First-principles data

DFT-PBEsol run on AlTa₃C (Pm3̄m) finished: density of states within about 0.2 eV of the Fermi level = 1.307 states/eV per atom, shear modulus (Hill average) = 17.04 GPa, Young's modulus (Hill average) = 49.85 GPa, elastic constant C11 = 255.4 GPa, elastic constant C12 = 203.0 GPa, elastic constant C44 = 12.68 GPa
PBE+SOC run on hexagonal close-packed lutecium, under uniaxial strain of +2% in the [0001] direction, other dimensions fixed finished: density of states within about 0.2 eV of the Fermi level = 1.695 states/eV per atom, mean Fermi velocity = 2.975 10⁵ m/s
PBE+D3(BJ) run on B2 AgLu finished: density of states within about 0.2 eV of the Fermi level = 0.542 states/eV per atom, mean Fermi velocity = 6.174 10⁵ m/s, Drude plasma energy (mean over directions) = 5.298 eV, resistivity times mean free path, ρλ (mean over directions) = 12.17 10⁻¹⁶ Ω m²
DFT-PBEsol run on CsN2 (I4/mmm) finished: density of states within about 0.2 eV of the Fermi level = 0.624 states/eV per atom, mean Fermi velocity = 3.822 10⁵ m/s, Drude plasma energy (mean over directions) = 3.487 eV, Drude plasma energy (in the basal plane) = 2.991 eV, Drude plasma energy (along c) = 4.312 eV, resistivity times mean free path, ρλ (mean over directions) = 18.19 10⁻¹⁶ Ω m²
DFT-PBE run on TaMo (Cmmm) finished: density of states within about 0.2 eV of the Fermi level = 0.722 states/eV per atom, mean Fermi velocity = 6.488 10⁵ m/s
DFT (r2SCAN) run on hcp Zn (P63/mmc) finished: density of states within about 0.2 eV of the Fermi level = 0.166 states/eV per atom, Drude plasma energy (mean over directions) = 9.293 eV, Drude plasma energy (in the basal plane) = 8.546 eV, Drude plasma energy (along c) = 10.63 eV, resistivity times mean free path, ρλ (mean over directions) = 9.377 10⁻¹⁶ Ω m², resistivity times mean free path, ρλ (in the basal plane) = 10.66 10⁻¹⁶ Ω m²; vs measured: plasma energy = 10 eV, plasma energy = 10.01 eV
DFT-PBE run on NiTe (nickel monotelluride) (P6₃/mmc), cell parameters taken from PdTe finished: density of states within about 0.2 eV of the Fermi level = 0.790 states/eV per atom, mean Fermi velocity = 3.990 10⁵ m/s, largest spin moment on one atom = 0.000 μB
DFT (r2SCAN) run on NbHfC₂ (R3̄m) finished: density of states within about 0.2 eV of the Fermi level = 0.306 states/eV per atom, mean Fermi velocity = 6.671 10⁵ m/s, Drude plasma energy (mean over directions) = 5.838 eV, Drude plasma energy (in the basal plane) = 5.774 eV, Drude plasma energy (along c) = 5.962 eV, resistivity times mean free path, ρλ (mean over directions) = 10.65 10⁻¹⁶ Ω m²
DFT-PBEsol run on Nb₂MoN₃ (P6̄m2) finished: density of states within about 0.2 eV of the Fermi level = 0.378 states/eV per atom, Drude plasma energy (mean over directions) = 4.012 eV, Drude plasma energy (in the basal plane) = 4.349 eV, Drude plasma energy (along c) = 3.235 eV, resistivity times mean free path, ρλ (mean over directions) = 12.14 10⁻¹⁶ Ω m², resistivity times mean free path, ρλ (in the basal plane) = 10.97 10⁻¹⁶ Ω m²
PBE+D3 run on AuGa2 (Fm-3m) finished: density of states within about 0.2 eV of the Fermi level = 0.312 states/eV per atom, mean Fermi velocity = 11.11 10⁵ m/s
revPBE run on Al₃Rh (Pm3̄m) finished: density of states within about 0.2 eV of the Fermi level = 0.310 states/eV per atom
DFT-PBEsol run on Mo₂W (I4/mmm) finished: density of states within about 0.2 eV of the Fermi level = 0.560 states/eV per atom, mean Fermi velocity = 7.257 10⁵ m/s, Drude plasma energy (mean over directions) = 8.171 eV, Drude plasma energy (in the basal plane) = 8.171 eV, Drude plasma energy (along c) = 8.169 eV, resistivity times mean free path, ρλ (mean over directions) = 6.676 10⁻¹⁶ Ω m²
DFT (r2SCAN) run on WTaGe₄ (P4/mmm) finished: density of states within about 0.2 eV of the Fermi level = 0.262 states/eV per atom, Drude plasma energy (mean over directions) = 4.069 eV, Drude plasma energy (in the basal plane) = 4.620 eV, Drude plasma energy (along c) = 2.645 eV, resistivity times mean free path, ρλ (mean over directions) = 20.05 10⁻¹⁶ Ω m², resistivity times mean free path, ρλ (in the basal plane) = 15.68 10⁻¹⁶ Ω m²
DFT (r2SCAN) run on fcc Ca (Fm-3m), +2% biaxial strain in the (111) plane finished: density of states within about 0.2 eV of the Fermi level = 1.196 states/eV per atom, mean Fermi velocity = 4.762 10⁵ m/s, Drude plasma energy (along c) = 4.920 eV, resistivity times mean free path, ρλ (mean over directions) = 12.62 10⁻¹⁶ Ω m², resistivity times mean free path, ρλ (in the basal plane) = 13.34 10⁻¹⁶ Ω m², resistivity times mean free path, ρλ (along c) = 11.40 10⁻¹⁶ Ω m²
DFT-PBEsol run on AlB2-type niobium diboride (P6/mmm), under 4 GPa finished: density of states within about 0.2 eV of the Fermi level = 0.333 states/eV per atom, mean Fermi velocity = 8.364 10⁵ m/s, Drude plasma energy (mean over directions) = 8.611 eV, Drude plasma energy (in the basal plane) = 8.450 eV, Drude plasma energy (along c) = 8.923 eV, resistivity times mean free path, ρλ (mean over directions) = 5.982 10⁻¹⁶ Ω m²
LDA (VWN) run on Heusler ScPd2Al (Fm-3m) finished: density of states within about 0.2 eV of the Fermi level = 0.474 states/eV per atom, mean Fermi velocity = 6.344 10⁵ m/s
DFT-PBE run on TiZrN₂ (P6̄m2) finished: density of states within about 0.2 eV of the Fermi level = 0.271 states/eV per atom, mean Fermi velocity = 5.275 10⁵ m/s
DFT (LDA) run on hcp Y (P63/mmc), at 4 GPa finished: density of states within about 0.2 eV of the Fermi level = 1.761 states/eV per atom, mean Fermi velocity = 2.746 10⁵ m/s
DFT-PBEsol run on Al₄PN₃ (R3m) finished: density of states within about 0.2 eV of the Fermi level = 0.138 states/eV per atom, shear modulus (Hill average) = 66.03 GPa, Young's modulus (Hill average) = 172.4 GPa, elastic constant C11 = 246.5 GPa, elastic constant C12 = 74.98 GPa, elastic constant C13 = 91.41 GPa
r2SCAN+SOC run on MoSiC₂ (R3m) finished: density of states within about 0.2 eV of the Fermi level = 0.352 states/eV per atom, mean Fermi velocity = 3.139 10⁵ m/s
DFT (LDA) run on L21 AlRu₂Nb, under 12 GPa finished: density of states within about 0.2 eV of the Fermi level = 0.097 states/eV per atom
LAK run on A15 PtV₃ (Pm3̄n) finished: density of states within about 0.2 eV of the Fermi level = 1.288 states/eV per atom
DFT (LDA) run on NbPt2 (Immm), on the lattice of VPt2 finished: density of states within about 0.2 eV of the Fermi level = 0.459 states/eV per atom, mean Fermi velocity = 7.005 10⁵ m/s
DFT-PBEsol run on CsCl-type AgLi (Pm3̄m) finished: density of states within about 0.2 eV of the Fermi level = 0.293 states/eV per atom, Drude plasma energy (mean over directions) = 7.678 eV, resistivity times mean free path, ρλ (mean over directions) = 9.388 10⁻¹⁶ Ω m²
DFT (r2SCAN) run on TiMoC (I-4m2) finished: density of states within about 0.2 eV of the Fermi level = 0.521 states/eV per atom, shear modulus (Hill average) = 101.0 GPa, Young's modulus (Hill average) = 260.4 GPa, elastic constant C11 = 446.8 GPa, elastic constant C12 = 114.8 GPa, elastic constant C13 = 127.9 GPa
DFT-PBEsol run on Y₂C (yttrium hypocarbide) (R3̄m), under 4.5 GPa finished: density of states within about 0.2 eV of the Fermi level = 0.921 states/eV per atom, mean Fermi velocity = 2.343 10⁵ m/s, Drude plasma energy (mean over directions) = 2.810 eV, Drude plasma energy (in the basal plane) = 3.090 eV, Drude plasma energy (along c) = 2.143 eV, resistivity times mean free path, ρλ (mean over directions) = 16.16 10⁻¹⁶ Ω m²
DFT-PBE run on ScBi (scandium monobismuthide) (Fm3̄m), cell parameters taken from ScSb finished: density of states within about 0.2 eV of the Fermi level = 0.193 states/eV per atom, mean Fermi velocity = 6.598 10⁵ m/s, shear modulus (Hill average) = 36.38 GPa, Young's modulus (Hill average) = 94.72 GPa, elastic constant C11 = 184.3 GPa, elastic constant C12 = 27.22 GPa
DFT-PBEsol run on SnP₃ (tin triphosphide) (R3̄m) finished: density of states within about 0.2 eV of the Fermi level = 0.236 states/eV per atom
WC run on Al₂NbTa (Fm3̄m), cell parameters taken from TaNbMo₂ finished: density of states within about 0.2 eV of the Fermi level = 1.022 states/eV per atom, mean Fermi velocity = 4.102 10⁵ m/s
DFT (r2SCAN) run on Hf₄CN₂ (I4/mmm) finished: density of states within about 0.2 eV of the Fermi level = 0.443 states/eV per atom
revPBE run on fluorite-type lutetium dihydride (Fm3̄m) finished: density of states within about 0.2 eV of the Fermi level = 0.190 states/eV per atom, mean Fermi velocity = 7.262 10⁵ m/s
DFT-PBEsol run on BV2 (P-3m1) finished: density of states within about 0.2 eV of the Fermi level = 0.761 states/eV per atom, mean Fermi velocity = 3.116 10⁵ m/s, Drude plasma energy (mean over directions) = 4.452 eV, Drude plasma energy (in the basal plane) = 4.901 eV, Drude plasma energy (along c) = 3.379 eV, resistivity times mean free path, ρλ (mean over directions) = 8.615 10⁻¹⁶ Ω m²